As2S2Te in R3m, No. 160 | rev-vdW-DF2 | hole conductivity effective mass (directional harmonic mean) 0.348 m_0
LiHfPdGa in F-43m, No. 216 | DFT (PBEsol) | hole conductivity effective mass (directional harmonic mean) 0.560 m_0 | VRH shear modulus G 66.14 GPa | Young's modulus (Voigt–Reuss–Hill average) 169.8 GPa | elastic constant C11 176.8 GPa | elastic constant C12 108.0 GPa